DFT results

Q: What does HSE06 give for chalcopyrite NaPN2 [I-42d]?
A: The net moment is 0.0 μB per atom.